DFT results

We ran r2SCAN+rVV10 on Be3PdTe4 (P-4m2) (temperature: 300) and found that its κL along c at 300 K (r2SCAN-BTE) is 6.31 W m⁻¹ K⁻¹.